DFT results

When the (0001) face of hexagonal VRu3 in P63/mmc (8.4 Å thick film) is calculated with DFT-PBEsol, the surface energy per unit area is 2.50 J m⁻².